DFT results

rev-vdW-DF2//r2SCAN+rVV10 run on bare TiN(100), Mo(CO)6 adsorbed on a full inhibitor layer of 1,2,4-triazole (bound by triazole → C2H2N3* + ½ H2; 5.6 per nm²), less one molecule per cell,, 1.78 nm² cell (remark: not checked against measurements) finished: adsorption energy of the intact molecule, negative when bound = -0.66 eV
HSE06-D3(BJ)//r2SCAN+rVV10 run on (101) surface of α-cristobalite SiO2 with 4.9 Si–H bonds per nm², RuO4 adsorbed, supercell area of 1.63 nm² (remark: not checked against measurements; a lower, reacted state exists) finished: adsorption energy of the intact molecule, negative when bound = -0.38 eV
ωB97M-V//r2SCAN+rVV10 run on amorphous HfO2 with 6.7 OH/nm², tetrakis(dimethylamido)hafnium adsorbed on a full inhibitor layer of CF3C2H4SH (bound by CF3C2H4SH + OH* → C3H4SF3* + H2O; 3.3 per nm²), supercell area of 1.19 nm² (remark: not checked against measurements; one patch of a glass that a learned potential made) finished: adsorption energy of the intact molecule, negative when bound = -0.89 eV
optB88-vdW//r2SCAN+rVV10 run on clean Ru(0001), tetrakis(dimethylamido)hafnium adsorbed on a full inhibitor layer of (diethylamino)trimethylsilane (bound by SiMe3(NEt2) → SiC7H18N* + ½ H2; 1.9 per nm²), less one molecule per cell,, supercell area of 1.57 nm² (remark: not checked against measurements; the inhibitors move aside, over an unknown barrier) finished: adsorption energy of the intact molecule, negative when bound = -3.04 eV
r2SCAN+rVV10 run on clean W(110), WF6 adsorbed on a full inhibitor layer of aniline (bound by aniline → C6H6N* + ½ H2; 2.7 per nm²), less one molecule per cell,, supercell area of 1.48 nm² (remark: not checked against measurements) finished: adsorption energy of the intact molecule, negative when bound = -3.43 eV
rev-vdW-DF2//r2SCAN+rVV10 run on clean Cu(111), HfCl4 adsorbed on a full inhibitor layer of 1,3-diisopropylimidazol-2-ylidene (bound by IiPr → IiPr*; 1.3 per nm²), supercell area of 1.48 nm² (remark: not checked against measurements; it binds more strongly between the inhibitors) finished: adsorption energy of the intact molecule, negative when bound = -0.46 eV